{"compound": "model SiOCH: methylated a-SiO2, 2.8 Si-CH3 nm⁻², 1.4 OH nm⁻²", "system": "reaction O-[C4H12NSi]* + CoCp2 → O-Co(C5H5)* + [C4H12NSi]C5H5 (CoCp2 = bis(cyclopentadienyl)cobalt) at a full inhibitor layer of bis(dimethylamino)dimethylsilane (bound by SiMe2(NMe2)2 + H* → SiC4H12N* + C2H7N; 0.7 per nm²), 1.45 nm² supercell", "method": "optB88-vdW//r2SCAN+rVV10", "remark": "not checked against measurements; from a constrained structure, not a true saddle; one patch of a glass that a learned potential made; the slab may have a lower form", "transition-state level, with the zero of energy at the separated reactants [eV]": 3.62, "activation barrier from the adsorbed state [eV]": 4.43}
{"compound": "clean W(110)", "system": "reaction [C5H7O2]* + MoCp2H2 → H* + [C5H7O2]MoH(C5H5)2* (MoCp2H2 = bis(cyclopentadienyl)dihydridomolybdenum) at a full inhibitor layer of acetylacetone (enol) (bound by Hacac → C5H7O2* + ½ H2; 2.7 per nm²), 1.48 nm² supercell", "method": "rev-vdW-DF2//r2SCAN+rVV10", "remark": "not checked against measurements; from a constrained structure, not a true saddle", "transition-state level, with the zero of energy at the separated reactants [eV]": 5.17, "activation barrier from the adsorbed state [eV]": 5.65}
{"compound": "clean Ru(0001)", "system": "reaction Ru(dmbd)(CO)3 → Ru(dmbd)(CO)2* + CO* (Ru(dmbd)(CO)3 = tricarbonyl(2,3-dimethylbutadiene)ruthenium) at a full inhibitor layer of butylphosphonic acid (bound by BuPO3H2 → PC4H10O3* + ½ H2; 5.7 per nm²), less one molecule per cell,, 1.57 nm² supercell", "method": "r2SCAN+rVV10", "remark": "not checked against measurements; the reference layer relaxed to a lower form; the top may be a constrained point on the way into the layer", "transition-state level, with the zero of energy at the separated reactants [eV]": 2.49}
{"compound": "amorphous Si3N4 with 4.3 NH2 and 4.3 NH per nm²", "system": "reaction [C2H2N3]* + Hf(NMe2)4 → NMe2* + [C2H2N3]Hf(NMe2)3 (Hf(NMe2)4 = tetrakis(dimethylamido)hafnium) at a full inhibitor layer of 1,2,4-triazole (bound by triazole + NH2* → C2H2N3* + NH3; 3.4 per nm²), 1.16 nm² cell", "method": "optB88-vdW//r2SCAN+rVV10", "remark": "not checked against measurements; its edge-sharing tetrahedra may be unusually reactive; one patch of a glass that a learned potential made; the slab has a lower form", "transition-state level, with the zero of energy at the separated reactants [eV]": 0.44, "activation barrier from the adsorbed state [eV]": 1.78, "ΔE_rxn (separated reactants → adsorbed products) [eV]": -2.03, "reaction energy between isolated reactants and isolated products [eV]": -0.86}